hybrid DFT (HSE06) gives O vacancy with added H near the amorphous HfO2/amorphous InGa3Zn2O8 interface (within non-crystalline HfO2, 5.8 Å from interface no. 1) (remark: one site in one model; a lower structure may be missing; the passivant doesn't stay bonded at the defect; not checked against measurements) a binding energy (positive if bound) relative to interstitial H 3.8 Å into the amorphous HfO2 (Fermi level at the VBM of amorphous InGa3Zn2O8) of -0.11 eV, a binding energy (positive if bound) relative to interstitial H 3.8 Å into the amorphous HfO2 (Fermi level at mid-gap of amorphous InGa3Zn2O8) of -0.11 eV and a binding energy (positive if bound) relative to interstitial H 3.8 Å into the amorphous HfO2 (Fermi level at the CBM of amorphous InGa3Zn2O8) of -0.11 eV.